YWF6 (Fm-3m), +1% biaxial strain in the (001) plane by DFT (r2SCAN) → volume 19.1 Å^3/atom
Zn4TeSSe2 (Cm) by PET-OMat-S (machine-learned potential) → volume 24.1 Å^3/atom
Sc6O6SeS2 (P-31m) by r2SCAN-L → volume 13.8 Å^3/atom
Tl2MnSiTe4 (I-42m) by GAM → volume 36.2 Å^3/atom